crystal	system	functional	remark	Bader charge of Ni [e]	net spin moment [μB]
extra Ni atom in organosilicate glass (SiCOH) with CH2 as a quarter of its bridges	total cell charge 0, mean over cells of the lowest-energy site	DFT-r2SCAN	the glass is a bond-switching model	0.34	0.0
an extra Ni atom in phosphosilicate glass with one P to eight Si	charge 0, mean over cells' lowest sites	DFT-r2SCAN	the glass is a bond-switching model	0.72	0.7